Simulation summary

[DFT-r2SCAN] molybdenum silicide (MoSi2) [I4/mmm], P_{i} center, another low site, P next to 4 Si and 3 Mo, host Si displaced off the lattice sites, 0.73 Å from the nearest ideal Si site: smallest ħω of the three localized P modes in a rigid host lattice = 41 meV, second-lowest of the three local vibrational mode energies of P (host atoms fixed) = 48 meV, highest vibrational mode energy ħω of P (host atoms fixed) = 62 meV
[DFT-r2SCAN] molybdenum nitride (MoN) [Pnma], interstitial P diffusion, at rest P takes a site of N and pushes that atom out, at the highest saddle for diffusion within the (100) plane, P next to 1 N, host N displaced off the lattice sites: lower vibrational energy ħω of P perpendicular to the migration path (host atoms fixed) = 65 meV, ħω of P (stiffer of two modes perpendicular to the path, fixed host) = 73 meV
[DFT-r2SCAN] tantalum carbide (TaC) [Fm-3m], P bound to the Ta vacancy, P next to 3 C: smallest ħω of the three localized P modes in a rigid host lattice = 36 meV, second-lowest of the three local vibrational mode energies of P (host atoms fixed) = 42 meV, highest vibrational mode energy ħω of P (host atoms fixed) = 42 meV